formula & case & theory & remark & O K-edge absorption cross section at the 1st of 5 peaks [Mb] & O K-edge XANES peak height (absolute cross section, 2nd of 5 peaks) [Mb] & absolute height of the 3rd of 5 oxygen K-edge absorption peaks [Mb] & O K-edge NEXAFS peak height (absolute cross section, 4th of 5 peaks) [Mb] & O K-edge NEXAFS peak height (absolute cross section, 5th of 5 peaks) [Mb] \\
\hline
amorphous InGaZnO4 of low density (4.75 g/cm³) & O atom (neighbours Zn at 1.87 Å (which has 3 O), Zn at 1.95 Å (4 O), Ga at 2.04 Å (3 O); 2.96 Å from the defect) at an O vacancy (charge 0; the missing O was bonded to 1 In and 2 Ga; nearest metals Ga at 1.5 Å, In at 1.9 Å, Ga at 2.7 Å, Zn at 3.2 Å and Zn at 3.3 Å), 1 eV broadening, energy scale calibrated to ZnO's measured peak & r²SCAN with half a core hole & not checked against measurements; a learned potential made the glass & 0.95 & 1.06 & 1.04 & 0.45 & 0.47 \\